Computed values

Formula; Symmetry; Case; Method; Computed band gap [eV]
orthorhombic Sn2Si4C3Ge3; Pmm2, no. 25; -2% biaxial strain in the (010) plane; HSE06; 0.00